First-principles data

cubic PtNi4V in F-43m by DFT-r2SCAN → nearest neighbours (Ni–Ni) 2.31 Å, nearest neighbours (Ni–Pt) 2.71 Å, nearest neighbours (V–Ni) 2.71 Å
tetragonal Mn3NbTa2 in P4/mmm by DFT-r2SCAN → interband ε2 (3 eV) 28, interband ε2 (5 eV) 16
orthorhombic CaLuO4B in Pnma by DFT-r2SCAN → electron density of states mass 0.54 m_e, effective density of conduction states at 300 K 1e+19 per cm³, distance to the next conduction band 0.37 eV, hole mass 3.9 m_e, hole density of states mass 7.7 m_e, effective density of valence states at 300 K 5.3e+20 per cm³
monoclinic Ni4Mn3Zr2 in C2/m by DFT-r2SCAN → largest spin moment within a sphere 3.11 μB
NbAu8 in I4/mmm by DFT-r2SCAN → field gradient Vzz (Nb) -3.64 ×10²¹ V/m², field gradient's asymmetry (Nb) 0.05, quadrupole coupling size (Nb) 28.2 MHz, highest NQR line (Nb) 4.70 MHz
hexagonal AlRu3La2 in P6_3/mmc by DFT-r2SCAN → net moment 0.33 μB/atom
orthorhombic ScPSe in Pnma by DFT-r2SCAN → field gradient Vzz (Se) 3.79 ×10²¹ V/m², field gradient's asymmetry (Se) 0.26
C5H8FNO2 in P212121 by r2SCAN+rVV10 shifted to the HSE06 gap → refractive index at 589 nm (along a) 1.57, refractive index at 589 nm (along b) 1.63, refractive index at 589 nm (along c) 1.61